When intermetallic ScHfOs$_2$ (space group Fm-3m) is calculated with r2SCAN, with faces that a learned potential relaxed and DFT didn't, the 5 nm particle formation energy from slabs optimized with a machine learning potential rather than DFT is -0.228 eV per atom.
When La1 O3 (space group Cmcm) is calculated with HSE06 (remark: the magnetic order is undecided), the maximum atomic magnetic moment μ$_{max}$ is 0.34 μ_B, the magnetization is 0.00 T and the magnetic energy difference ΔE = E$_{other}$ − E$_{FM}$ (lowest-energy other order) is 0.0 meV per magnetic atom.
When the (001) surface of intermetallic Ta$_5$Ni (space group C2/m) (non-spin-polarized) is calculated with r2SCAN, the E$_{vac}$ − E$_F$ is 4.08 eV.
We ran HSE06 on Ag1 Cu2 S4 Sb1 (space group I-42m) and found that its volume is 21.2 Å³/atom.
We ran RPBE on the (110) surface of As1 In2 Te3 (space group Immm) and found that its E$_{vac}$ − E$_F$ is 3.99 eV.
When As3 Ga5 Te3 (space group Pmm2) is calculated with r2SCAN+rVV10, the mass density is 5.50 g/cm3, the energy relative to competing phases is 17 meV atom⁻¹ and the cohesive energy is 3.28 eV per atom.
We ran the study of adsorption in HSE06 (starting from r2SCAN's structures) on the (010) surface of CaB2C6 (space group Fmm2) and found that its ΔE_H* (HSE06) is -0.22 eV.
We ran r2SCAN+rVV10 on the erbium iron boride ErFeB (space group P4/nmm) (remark: 4f moments left out; the magnetic order is undecided) and found that its maximum atomic magnetic moment μ$_{max}$ is 1.76 μ_B, its magnetization is 0.00 T, its magnitude of the spin polarisation P at the Fermi energy is 0.00 % and its magnetic energy difference ΔE = E$_{other}$ − E$_{FM}$ (lowest-energy other order) is -1 meV per magnetic atom.
When intermetallic Mg$_2$Pt (space group I4/mcm) is calculated with r2SCAN, the volume is 18.8 Å³/atom.
When rock-salt scandium monobismuthide is calculated with r2SCAN+rVV10, the mean E$_{vac}$ for a set of vacancies is 2.29 eV.
When the (101) surface of gallium aluminum phosphide Ga$_2$AlP$_3$ (space group I-4m2) is calculated with r2SCAN (remark: may be polar), the surface energy per unit area is 1.28 J/m².
Measurements on TiN (Fm-3m) find a density of 5.4 g/cm³ (face-centred cubic, 298 K). When rock-salt TiN (space group Fm-3m) is calculated with optB86b-vdW, the mass density is 5.45 g/cm3, the energy relative to competing phases is -77 meV atom⁻¹ and the electronic density of states at the Fermi level N(E$_F$) is 0.42 per eV per atom.